Calculations on Zn2Fe7O12 (space group I41/amd) (element: Fe) with PBEsol+U+V yield a mean U_LR of 6.02 eV, a mean linear-response V (metal–ligand) of 0.93 eV and a PBEsol+U+V d-orbital weight at the VBM of 28 %.
Calculations on NiRhTeO6 (space group P42nm) (element: Rh) with PBEsol+U+V yield a mean U_LR of 6.29 eV, a mean linear-response V (metal–ligand) of 1.31 eV and a PBEsol+U+V d-orbital weight at the VBM of 13 %.
Calculations on Ni34Re3O40 (space group I4/mmm) (element: Re) with PBEsol+U+V yield a mean U_LR of 3.41 eV, a mean linear-response V (metal–ligand) of 0.57 eV and a PBEsol+U+V d-orbital weight at the VBM of 54 %.